compound; symmetry; functional; remark; net moment [μB per atom]
GaZr4N4; Cmcm, no. 63; r2SCAN meta-GGA; -; 0.00
Al3VO6; R-3, no. 148; r2SCAN meta-GGA; the magnetic order is undecided; 0.00
Ga28As6P21N; R3, no. 146; r²SCANh; -; 0.00
PbTiO4; C2/c, no. 15; r²SCAN+rVV10; -; 0.00